Computed values

[HSE06 with spin-orbit coupling] Bi3SbTe6 (space group R3m): calculated Eg = 0.06 eV